Crystal; Case; Functional; Remark; Result
amorphous phase of In-Ga-Zn-O with 2:1:1 cation stoichiometry; "O atom (bonded to 3 In; 2.93 Å from the defect) at an O vacancy holding one H (charge -1; as H on metal; the missing O was bonded to 3 In and 1 Zn; nearest metals In at 2.0 Å, In at 2.1 Å, Zn at 2.3 Å, In at 2.5 Å and Zn at 3.3 Å)"; HSE06 on r2SCAN geometries; "such values missed their lab check; a learned potential made the glass; it may ionize in a larger cell; metals trap two of the electrons, and in HSE06 such forms are almost never as stable as charge +1; includes a lasting rearrangement of the glass"; C_Q(¹⁷O) 4.89 MHz
amorphous InGaZnO4 of low density (5.24 g/cm³); "O atom (bonded to 1 In and 2 Ga; 3.44 Å from the defect) at an O vacancy (charge 0; the missing O was bonded to 2 Ga and 1 Zn; nearest metals Zn at 1.5 Å, Ga at 1.5 Å, Ga at 2.6 Å, In at 3.3 Å and In at 3.8 Å)"; r2SCAN meta-GGA; "such values missed their lab check; a learned potential made the glass; includes a lasting rearrangement of the glass"; "C_Q(¹⁷O) 3.10 MHz; EFG asymmetry parameter η 0.34"
amorphous In-Ga oxide (In:Ga = 1:1); "O atom (bonded to 1 In and 3 Ga; 2.66 Å from the defect) at an O vacancy holding two H (charge 0; as two H on metals; the missing O was bonded to 1 In and 2 Ga; nearest metals Ga at 1.8 Å, In at 2.1 Å, Ga at 2.9 Å, Ga at 3.0 Å and Ga at 3.3 Å)"; HSE06 on r2SCAN geometries; "such values missed their lab check; a learned potential made the glass; includes a lasting rearrangement of the glass"; C_Q(¹⁷O) 2.86 MHz
amorphous Ga2O3; O atom (bonded to 3 Ga at 1.85 to 1.90 Å) (the higher in coupling of 2 such), defect-free, quenched sample 3; HSE06 on r2SCAN geometries; "such values missed their lab check; a learned potential made the glass"; C_Q(¹⁷O) 5.35 MHz
amorphous phase of In-Ga-Zn-O with 4:2:3 cation stoichiometry; "O atom (bonded to 3 In and 1 Ga; 2.61 Å from the defect) at an O vacancy holding two H (charge +2; as one H on metal and a hydroxyl; the missing O was bonded to 4 In; nearest metals In at 2.1 Å, In at 2.3 Å, In at 2.6 Å, In at 2.6 Å and In at 3.3 Å)"; HSE06 on r2SCAN geometries; "such values missed their lab check; a learned potential made the glass"; C_Q(¹⁷O) -1.74 MHz
amorphous phase of In-Ga-Zn-O with 1:1:4 cation stoichiometry; O atom (bonded to 1 In and 3 Zn at 1.91 to 2.13 Å), sample 4, generated by quenching, no defect introduced; r2SCAN meta-GGA; "such values missed their lab check; a learned potential made the glass"; "C_Q(¹⁷O) 3.09 MHz; EFG asymmetry parameter η 0.72"
amorphous phase of In-Ga-Zn-O with 4:1:1 cation stoichiometry; "O atom (bonded to 1 In, 1 Ga and 1 Zn; 3.00 Å from the defect) at interstitial H (charge -1; as H on metal; nearest metals Zn at 1.7 Å, Ga at 1.7 Å, Zn at 2.3 Å, Zn at 2.7 Å and Ga at 3.1 Å)"; r2SCAN meta-GGA; "such values missed their lab check; a learned potential made the glass; usually not the lowest form at this charge"; "C_Q(¹⁷O) 4.87 MHz; EFG asymmetry parameter η 0.63"
amorphous In-Ga-Zn oxide (In:Ga:Zn = 1:1:2); "O atom (bonded to 2 In and 1 Ga; 2.80 Å from the defect) at interstitial H (charge +1; as a hydroxyl; nearest metals Zn at 2.3 Å, In at 2.5 Å, Zn at 2.6 Å, In at 2.7 Å and Zn at 3.2 Å)"; HSE06 on r2SCAN geometries; "such values missed their lab check; a learned potential made the glass"; C_Q(¹⁷O) 5.85 MHz
amorphous phase of In-Ga-Zn-O with 3:1:1 cation stoichiometry; O atom (bonded to 2 In and 1 Ga at 1.89 to 2.24 Å), sample 1, generated by quenching, no defect introduced; HSE06 on r2SCAN geometries; "such values missed their lab check; a learned potential made the glass"; C_Q(¹⁷O) 4.15 MHz
a-InGaO (In:Ga = 3:1); "O atom (bonded to 3 In and 1 Ga; 2.88 Å from the defect) at interstitial H (charge -1; as H on metal; nearest metals In at 1.8 Å, In at 1.9 Å, Ga at 2.8 Å, Ga at 3.2 Å and In at 3.5 Å)"; LAK on r2SCAN geometries; "such values missed their lab check; a learned potential made the glass; usually not the lowest form at this charge; the sign means little, as η is near 1"; C_Q(¹⁷O) 2.24 MHz
a-InZnO (In:Zn = 1:3); "O atom (bonded to 2 In and 2 Zn; 3.42 Å from the defect) at an O vacancy holding one H (charge -1; as H on metal; the missing O was bonded to 1 In and 3 Zn; nearest metals Zn at 1.5 Å, Zn at 2.0 Å, Zn at 2.1 Å, In at 2.1 Å and In at 3.5 Å)"; LAK on r2SCAN geometries; "such values missed their lab check; a learned potential made the glass; it may ionize in a larger cell; metals trap two of the electrons, and in HSE06 such forms are almost never as stable as charge +1"; C_Q(¹⁷O) 1.57 MHz
amorphous phase of In-Ga-Zn-O with 1:3:2 cation stoichiometry; O atom (bonded to 2 In and 1 Ga at 1.87 to 2.48 Å), sample 1, generated by quenching, no defect introduced; LAK on r2SCAN geometries; "such values missed their lab check; a learned potential made the glass"; C_Q(¹⁷O) 4.77 MHz
amorphous In₂O₃; "O atom (bonded to 3 In; 3.25 Å from the defect) at an O vacancy (charge 0; the missing O was bonded to 4 In; nearest metals In at 1.8 Å, In at 2.0 Å, In at 2.6 Å, In at 3.0 Å and In at 3.7 Å)"; LAK on r2SCAN geometries; "such values missed their lab check; a learned potential made the glass; it may ionize in a larger cell"; C_Q(¹⁷O) 5.20 MHz
amorphous phase of In-Ga-Zn-O with 2:2:1 cation stoichiometry; O atom (bonded to 2 In and 1 Ga at 1.82 to 2.11 Å), sample 6, generated by quenching, no defect introduced; LAK on r2SCAN geometries; "such values missed their lab check; a learned potential made the glass"; C_Q(¹⁷O) 4.55 MHz
a-GaZnO (Ga:Zn = 2:1); "O atom (bonded to 3 Ga; 2.66 Å from the defect) at an O vacancy holding two H (charge +2; as one H on metal and a hydroxyl; the missing O was bonded to 3 Ga; nearest metals Ga at 1.6 Å, Ga at 2.0 Å, Ga at 2.3 Å, Zn at 3.1 Å and Ga at 3.2 Å)"; HSE06 on r2SCAN geometries; "such values missed their lab check; a learned potential made the glass"; C_Q(¹⁷O) 6.13 MHz